Simulation summary

According to revTPSS, Co1 Sn2 [No. 140] has an electronic density of states near the Fermi level (within about 0.4 eV) of 0.527 states/eV per atom.

According to MVS, a (11-20)-oriented surface of C1 Hf2 [No. 166] (8.2 Å thick) has a work function Φ of 3.35 eV.

At the HSE06 level, a (001)-oriented surface of Al2 Pd5 [No. 15] (3.6 Å thick) shows a work function Φ of 4.36 eV.

According to AM05, the neutral Hg vacancy (next to 3 S and 1 Se) in Cd1 Hg1 S1 Se1 [No. 156] (36-atom simulation cell, with respect to the elemental phases) (remark: doubtful: it includes the strain energy of another functional's geometry) has a formation energy E_f of 2.42 eV.

According to r²SCAN, Fe1 Ta1 [No. 221] has an electronic density of states near the Fermi level (within about 0.2 eV) of 0.631 states/eV per atom, a mean Fermi velocity ⟨vF⟩ of 5.055 10⁵ m/s, a spin polarization ratio near the Fermi energy of 66.92 %, a highest spin moment of any atom of 1.461 Bohr magnetons and a μ_orb of the most magnetic element of 0.037 Bohr magnetons.

According to TM, Ca4 F1 H7 [No. 215] has a ΔEf of -1.04 eV atom⁻¹.

At the PBEsol level, Ta incorporated on the vanadium sublattice (site 1 of 3) in O8 Ti1 V3 [No. 1] (sublattice concentration 1/9) (remark: doubtful: it relaxed to a cell whose proportions differ from the given one's by over 8%) shows a substitution energy of -1.59 eV.

According to MACE-MPA-0 (machine-learned potential), Co incorporated on the Ir sublattice in Ca1 Ir2 Si2 Sr1 [No. 99] (sublattice concentration 1/8) (remark: doubtful: it relaxed to a cell whose proportions differ from the given one's by over 8%) has a substitution energy of 0.84 eV.

At the vdW-DF2 level, La1 Sc2 Zn1 [No. 123] shows an electronic density of states near the Fermi level (within about 0.4 eV) of 1.357 states/eV per atom.

According to HSE06, the (100) surface of GaB4As5 [Imm2] (5.2 Å film) has a computed smallest direct gap of 0.608 eV.

According to SOGGA, Ru2CoNi3Al6 [P3m1] has an electronic density of states near the Fermi level (within about 0.4 eV) of 0.508 states/eV per atom.

According to PET-OMat-S (machine-learned potential), CdZn4S3Se2 [I-4m2] has an elastic stiffness c44 of 35.16 GPa, a Poisson's ratio (Voigt–Reuss–Hill average) of 0.308, an aggregate compressional wave velocity VP of 4.556 km/s, a transverse elastic wave velocity in the polycrystal of 2.398 km/s and a Debye temperature from elastic constants of 282.3 K.

At the r²SCAN level, As1 Ga6 N1 P4 [No. 146] shows a volume per atom of 18.8 Å³ per atom.

At the MS-PBEl level, a neutral N interstitial in ScCu4Al [F-43m] (24-atom cell) shows an electronic density of states near the Fermi level (within about 0.4 eV) of 0.311 states/eV per atom.

According to HSE06, Al3 Ge2 Ni1 Sr3 [No. 189] has a ΔEf of -0.39 eV atom⁻¹.

According to PBEsol, Cu2 S3 Sn1 [No. 8] (remark: doubtful: it relaxed to a cell whose proportions differ from the given one's by over 8%) has an electronic density of states near the Fermi level (within about 0.4 eV) of 0.134 states/eV per atom.

According to r2SCAN+D4, As incorporated on the Se sublattice in a sheet of Bi2 S2 Se1 (sublattice concentration 1/7) has a computed width of the largest electronic gap close to EF of 1.182 eV and a computed occupied-unoccupied gap of 0.000 eV.

According to rev-vdW-DF2, Te incorporated on the Se sublattice (site 1 of 3) in a sheet of Hf2 S1 Se3 (sublattice concentration 1/18) has an electron affinity χ of 5.17 eV.

At the PBEsol level, a (10-10) film of SrPt2CuSi2 (about 11 Å thick (on the ordered crystal's own axes), with Ni for the outermost Pt) shows a work function Φ of 4.42 eV.

According to r²SCAN, Ag1 Gd1 Si1 [No. 189] has an electronic density of states near the Fermi level (within about 0.4 eV) of 0.198 states/eV per atom, a spin polarization ratio near the Fermi energy of 2.83 % and a highest spin moment of any atom of 7.092 Bohr magnetons.

According to PBEsol, a (100)-oriented surface of Co2 Dy1 Si2 [No. 139] (7.7 Å thick) has a net magnetization of 0.95 μB per atom.

According to HSE06, neutral interstitial H in As1 Co1 Hf1 [No. 62] (24-atom simulation cell, with respect to the elemental phases) (remark: doubtful: it includes the strain energy of another functional's geometry) has a formation energy E_f of 0.62 eV.

At the PBEsol+DMFT level, a (110)-oriented surface of Al1 Ta1 Ti1 W1 [No. 216] (4.5 Å thick) shows a highest long-lived on-site d-electron moment in the paramagnetic (PM) phase of 0.207 Bohr magnetons, a largest equal-time local magnetic moment of any d shell of 1.616 Bohr magnetons and a quasiparticle mass renormalization of 1.078.

At the PBEsol+DMFT level, a neutral Rh-on-Au antisite (site 2 of 2) in YRhAu2 [I-4m2] (32-atom cell) shows a highest long-lived on-site d-electron moment in the paramagnetic (PM) phase of 0.111 Bohr magnetons and a largest equal-time local magnetic moment of any d shell of 1.181 Bohr magnetons.

According to PBEsol, Au1 In1 Te4 [No. 2] has a volume per atom of 27.6 Å³ per atom.

According to PET-OMat-S (machine-learned potential), a (100)-oriented surface of Al1 In2 Zr1 [No. 139] (10.3 Å thick) has a surface formation energy of 1.17 J/m².

At the r²SCAN level, Ca2 F2 S1 [No. 164] shows a volume per atom of 17.3 Å³ per atom.

At the HSE06 level, neutral Si on the Zn site in Ba1 Ge1 Si1 Zn2 [No. 107] (supercell of 25 atoms) shows an electronic density of states near the Fermi level (within about 0.4 eV) of 0.222 states/eV per atom.

According to PBEsol, the (101) surface of CaY2Zn2 [P4/mbm] (11.8 Å film) has a surface formation energy of 1.02 J/m².

At the HISS level, Cl substituting for S (site 2 of 4) in VSn2NbS8 [P2/m] (1 in 16) shows a total spin moment ms of the cell of 5 Bohr magnetons and a highest spin moment of any atom of 1.842 Bohr magnetons.

According to PBEsol, the (010) surface of Pb2HgO2Cl2 [C2/m] (9.7 Å film) has an IP of 5.69 eV.

At the r²SCAN level, a (010)-oriented surface of Cd3 Li1 O4 Rb1 [No. 8] (3.7 Å thick) shows a computed smallest direct gap of 1.800 eV.